{"compound": "D022 TaAl3", "space_group": "I4/mmm", "system": "Ti substituting for Ta, 1 in 9", "method": "GGA-PBEsol", "energy of substitution [eV]": -0.43}
{"compound": "NbSnTe4", "space_group": "P2/m, monoclinic", "system": "bismuth-on-tin substitution (Bi_Sn), 1/4 substitution", "method": "PBE+D3(BJ)", "density of states within about 0.4 eV of the Fermi energy [states/eV per atom]": 0.507}
{"compound": "Fe2PdCo3Ni3", "space_group": "P31m, trigonal", "method": "optB88-vdW", "remark": "doubtful: it includes the strain energy of another functional's geometry", "enthalpy of mixing ΔH_mix from the P3m1 end members FeCoNi and PdCoNi [meV atom⁻¹]": -2.818}
{"compound": "CsBrF (110) surface", "space_group": "I4/mmm, tetragonal", "system": "6.1 Å thick film", "method": "GGA-PBEsol", "specific surface energy [J m⁻²]": 0.08}